## Pd₂LaMg (space group R3̄m, No. 166)
HSE06 results
calculated VBM–CBM gap: 0.0 eV

## Mo₂Nb₄C₃ (space group P3m1, No. 156)
PET-OMat-S (machine-learned potential) results
bulk modulus: 226 GPa

## Ge5Si3C6 (space group Cm)
PBEsol results
formation enthalpy: 0.4 eV/atom

## ZnHg₂Cd₃Te₆ (space group Cm, No. 8)
PBEsol results
remark: doubtful: the gap is so narrow that the bands may be inverted
average electron effective mass: 0.02 m0

## Ga₆Ca₂SiGe (space group Amm2, No. 38)
optB88-vdW results
calculated VBM–CBM gap: 0.0 eV

## CdZnCaSO₆ (space group R3, No. 146)
r2SCAN results
reflectivity at 589 nm: 11.50 %
n at 589 nm: 2.026
optical extinction coefficient at a wavelength of 589 nm: 0.000
n at 193 nm: 2.251
optical extinction coefficient at a wavelength of 193 nm: 0.582

## Pt₂Zr₃Si₄ (space group C2/m, No. 12), +1.5% biaxial strain in the (010) plane
r2SCAN results
atomic volume: 17 Å3/atom

## KCN (space group Cc), at 1 GPa
HSE06 results
calculated lowest direct bandgap: 6.834 eV
optical transition energy (median): 11.86 eV